Simulation summary

Task: estimate the DFT-r2SCAN result for In2SrBa2 [C2/m].
Answer: Ba 5p electron count per atom (filled states) 6.0, mean energy of the filled barium 5p states measured from the Fermi level -14.32 eV, In 5s electron count per atom (filled states) 1.5, mean energy of the filled indium 5s states measured from the Fermi level -5.05 eV, In 5p electron count per atom (filled states) 3.1 and mean energy of the filled indium 5p states measured from the Fermi level -1.08 eV

Task: estimate the r2SCAN+rVV10 result for V2NbSe6 [C2/m].
Answer: V/N 21.9 Å3/atom

Q: What does DFT-r2SCAN give for Mo4V3Ti2 [P-3m1]?
A: The worst-axis ρ_0λ is 9.39 ×10⁻¹⁶ Ω m².

Q: What does DFT-r2SCAN give for MgY5 [Cm]?
A: The mean net atomic charge of Y from Bader analysis is 0.20 e and the mean net atomic charge of Mg from Bader analysis is -0.82 e.

Task: estimate the r2SCAN+U+rVV10 result for VCaBr4 [C2/m].
Answer: ΔH_f -1.73 eV atom⁻¹

Task: estimate the DFT-r2SCAN result for Fe7Co [Cmmm].
Answer: ΔH_f -0.07 eV atom⁻¹

Task: estimate the DFT-r2SCAN result for PmCeO2Te [I4mm].
Answer: electron effective mass 2.10 m_0

Task: estimate the r2SCAN+rVV10 result for Sn3HgTl2Cl8 [R3m].
Answer: ΔH_f -1.00 eV atom⁻¹

Q: What does DFT-r2SCAN give for Al3Zr2Mg [R-3m]?
A: The ΔH_f is -0.42 eV atom⁻¹.

Task: estimate the r2SCAN+rVV10 result for PSe [P21/c].
Answer: elastic modulus c11 18.5 GPa, elastic modulus c12 7.5 GPa, elastic modulus c13 6.1 GPa, elastic modulus c22 68.5 GPa, elastic modulus c23 5.5 GPa and elastic modulus c33 19.5 GPa

Task: estimate the r2SCAN+rVV10 shifted to the HSE06 gap result for K3Rb4O2I3 [Immm].
Answer: n_∞ 1.71, optical permittivity ε_opt 2.94, refractive index at 589 nm 1.79, optical anisotropy Δn in the long-wavelength limit 0.025, birefringence at a wavelength of 589 nm 0.053 and direct-transition absorption onset at α = 1 × 10⁴ cm⁻¹ 2.43 eV

Task: estimate the DFT-r2SCAN result for Hf3Zr6N [Cmc21].
Answer: ΔH_f -0.41 eV atom⁻¹

Q: What does DFT-r2SCAN give for Ni2TbB2C [I4/mmm]?
A: The G-modulus is 80.9 GPa, the Young's modulus is 213 GPa, the ν is 0.32, the density ρ is 7.96 g cm⁻³, the bulk modulus (K) is 195 GPa and the universal anisotropy is 0.42.

Q: What does r2SCAN shifted to the HSE06 gap give for GaCeSe2 [P21/m]?
A: The n_∞ is 2.97, the optical permittivity ε_opt is 8.81, the refractive index at 589 nm is 3.27, the optical anisotropy Δn in the long-wavelength limit is 0.189, the birefringence at a wavelength of 589 nm is 0.314 and the direct-transition absorption onset at α = 1 × 10⁴ cm⁻¹ is 2.31 eV.

Task: estimate the DFT-r2SCAN result for CrHf6Sb2 [P-62m].
Answer: worst-axis ρ_0λ 60.8 ×10⁻¹⁶ Ω m² and degree of transport spin polarisation 37 %

Q: What does DFT-r2SCAN give for Ba3Sr [P-6m2]?
A: The electric field gradient V_zz at Sr is 0.45 ×10²¹ V/m², the EFG asymmetry (Sr) is 0.00, the magnitude of e²qQ/h at the Sr site is 3.34 MHz and the highest nuclear quadrupole resonance frequency of strontium is 0.557 MHz.

Task: estimate the DFT-r2SCAN result for ZnAu2Y [R-3m].
Answer: mean net atomic charge of Y from Bader analysis 1.83 e, mean net atomic charge of Au from Bader analysis -1.09 e and mean net atomic charge of Zn from Bader analysis 0.36 e

Q: What does DFT-r2SCAN give for Ba2In2O5 [P4/mmm]?
A: The G-modulus is 37.9 GPa, the Young's modulus is 102 GPa, the ν is 0.34, the density ρ is 6.55 g cm⁻³, the bulk modulus (K) is 104 GPa and the universal anisotropy is 3.1.

Task: estimate the r2SCAN+U result for VAgF5 [C2/c].
Answer: electron effective mass m_n* (density of states) 17 m_0, conduction-band effective DOS at 300 K 1.8e+21 cm⁻³, energy offset of the next same-spin conduction band 0.25 eV, m_h 3.2 m_0, effective hole mass for density of states calculations 6.2 m_0 and effective density of states at the valence band edge at 300 K 3.9e+20 cm⁻³

Task: estimate the DFT-r2SCAN result for GaSc3CN [P-3m1].
Answer: d_NN(Sc–C) 2.21 Å, d_NN(Sc–N) 2.22 Å and d_NN(Sc–Ga) 2.98 Å

Q: What does r2SCAN+rVV10 give for IrEr6I10 [P-1]?
A: The elastic modulus c44 is 14.4 GPa, the elastic modulus c55 is 14.0 GPa, the elastic modulus c66 is 14.2 GPa, the elastic modulus c14 is 0.4 GPa, the elastic modulus c15 is -0.1 GPa and the elastic modulus c16 is -0.4 GPa.

Q: What does DFT-r2SCAN give for V5Cr4Au [P4/mmm]?
A: The site-projected magnetic moment of Au is 0.10 μ_B.

Task: estimate the DFT-r2SCAN result for La2FeSi2 [C2/m].
Answer: average Bader volume of La 24.4 Å^3, average Bader volume of Fe 16.1 Å^3 and average Bader volume of Si 24.9 Å^3

Q: What does DFT-r2SCAN give for In2LaCa [Fm-3m]?
A: The Fermi-level density of states is 0.61 per eV per atom.